Within vdW-DF-cx, hexagonal CuZn4As3 (P-6m2) (remark: doubtful: it includes the strain energy of another functional's geometry) is found to have an E_f of 0.1 eV/atom.
Within r²SCAN, tetragonal Pb2HfTiO6 (I4mm) (pressurized to 2.5 GPa) (remark: doubtful) is found to have an effective mass of electrons of 0.94 m0.
triclinic Zn2Cr2Nb2O9 (P1) was studied in r²SCAN, where its highest spin magnetic moment among all atomic sites equals 3.630 Bohr magnetons.
SnGe2Si3N8 (C2) (-2% biaxial strain in the (001) plane) was studied in PBEsol (remark: doubtful), where its direction-averaged hole mass mh (harmonic mean) equals 1.264 m0.
A sheet of InGaS2 (keeping the InGaSe2 lattice) was studied in PBEsol (remark: doubtful), where its direction-averaged hole mass mh (harmonic mean) equals 2.189 m0.
Within PBEsol, tetragonal CrTiN2 (P4/mmm) (uniaxial strain ∥ [001]: +1.2%) is found to have a magnetic moment of 0.6 Bohr magnetons per atom.
Within PET-OMAD-S+D3(BJ) (machine-learned potential), AgSe (Pnma) (remark: doubtful: it relaxed to a cell whose proportions differ from the given one's by over 8%) is found to have a volume per atom of 19 A^3/atom.
Within WC, monoclinic Ta3NbC4 (C2/m) (uniaxial strain ∥ [010]: -0.8%) is found to have a DOS near EF (about ±0.2 eV) of 0.340 states/eV per atom.